Simulation summary

Q: What does r2SCAN give for LiSrCuO2 [I4/mmm]?
A: The computed E_g^dir is 1.51 eV.